Simulation summary

LaScTa2O8 in P2 | LAK (remark: doubtful: it includes the strain energy of another functional's geometry) | mixing energy relative to LaTaO₄ and ScTaO₄ in the P2/c structure: 51.91 meV/atom